According to PBE, Mg2Sn3O8 [P6_3mc, No. 186] has a mh* (harmonic average over directions) of 3.154 mₑ.
According to optB88-vdW, LiCuIn2Te4 [I-4] (+2% biaxial strain in the (001) plane) has a mh* (harmonic average over directions) of 0.210 mₑ.
At the PBEsol level, rock-salt calcium monoselenide [Fm-3m, No. 225] (+1.5% uniaxial strain along [110], other dimensions held) shows a mh* (harmonic average over directions) of 0.381 mₑ, an energy difference ΔE with respect to the unstrained lattice of 1.565 meV atom⁻¹ and a σ (uniaxial, tension positive) of 1.379 GPa.
At the PBE level, RbBaI3 [Pnma, No. 62] (remark: doubtful) shows a mh* (harmonic average over directions) of 0.995 mₑ.
At the LDA level, W3MoS4Se4 [Pm, No. 6] (+1.5% uniaxial strain along [010], other dimensions held) shows a mh* (harmonic average over directions) of 0.759 mₑ.
According to mBJ, PbSrTi2O6 [Amm2] (remark: doubtful) has a mh* (harmonic average over directions) of 1.051 mₑ.
At the PBE level, Ge2Sc2Te5 [Cm, No. 8] shows a mh* (harmonic average over directions) of 0.269 mₑ.
At the PBE level, Tl6TeO6 [R-3, No. 148] (+2.25% uniaxial strain along [1-100]) shows a mh* (harmonic average over directions) of 0.969 mₑ, an energy difference ΔE with respect to the unstrained lattice of 0.290 meV atom⁻¹ and a σ (uniaxial, tension positive) of 0.205 GPa.
At the LDA level, magnesium monoxide (-3% uniaxial strain along [111]) shows a mh* (harmonic average over directions) of 0.861 mₑ, an energy difference ΔE with respect to the unstrained lattice of 9.259 meV atom⁻¹ and a σ (uniaxial, tension positive) of -10.57 GPa.
According to mBJ, ScCu2InO4 [P-3m1, No. 164] (remark: doubtful) has a mh* (harmonic average over directions) of 2.215 mₑ.
According to AM05, CaF2 [Fm-3m] (+1% biaxial strain in the (111) plane, other dimensions held) has a mh* (harmonic average over directions) of 1.971 mₑ, an energy difference ΔE with respect to the unstrained lattice of 0.869 meV atom⁻¹ and an average in-plane stress (tensile positive) of 1.747 GPa.
According to LDA, Ge4SSeTe2 [Pm, No. 6] has a mh* (harmonic average over directions) of 0.503 mₑ.
At the PBEsol level, Ca2Mg4SbBi3 [P3m1, No. 156] shows a mh* (harmonic average over directions) of 0.136 mₑ.
According to PBE, a sheet of ordered Mo0.25W0.75Te2 has a mh* (harmonic average over directions) of 0.467 mₑ.
According to optB86b-vdW, CdInAlO4 [Imma] (remark: doubtful) has a mh* (harmonic average over directions) of 1.414 mₑ.
At the LDA level, In2SbI [P63mc] shows a mh* (harmonic average over directions) of 0.339 mₑ.
At the PBEsol level, ordered In0.2Ga0.8N [R3m, No. 160] (-1.5% biaxial strain in the (0001) plane) shows a mh* (harmonic average over directions) of 0.401 mₑ, an energy difference ΔE with respect to the unstrained lattice of 6.244 meV atom⁻¹ and an average in-plane stress (tensile positive) of -5.599 GPa.
At the PBE level, Y2GeSnO7 [Cm, No. 8] (-0.75% biaxial strain in the (010) plane) (remark: doubtful) shows a mh* (harmonic average over directions) of 2.380 mₑ.
According to PBE, Al3SbAs2 [P3m1] has a mh* (harmonic average over directions) of 0.219 mₑ, a Hill-averaged shear modulus GH of 35.18 GPa, an isotropic Young's modulus in the Voigt–Reuss–Hill (VRH) scheme of 88.23 GPa, a single-crystal elastic constant C11 of 112.0 GPa and a single-crystal elastic constant C12 of 35.76 GPa.
At the PBE level, Mg2CdHg2Te5 [I-4m2, No. 119] (+1.5% biaxial strain in the (110) plane) shows a mh* (harmonic average over directions) of 0.163 mₑ.
At the PW91 level, In2GaAlO6 [R3, No. 146] shows a mh* (harmonic average over directions) of 1.927 mₑ.
According to r2SCAN, ZrGeSi2O8 [C2] (remark: doubtful) has a mh* (harmonic average over directions) of 3.275 mₑ.
At the LDA level, fluorite titanium(IV) oxide [Fm-3m, No. 225] shows a mh* (harmonic average over directions) of 0.577 mₑ. As measured, TiO2 (anatase, I41/amd) has a hole mass of 0.8 m_e.
At the r2SCAN+D3(BJ)-ATM level, LiTaTeO6 [Imma, No. 74] shows a mh* (harmonic average over directions) of 1.324 mₑ.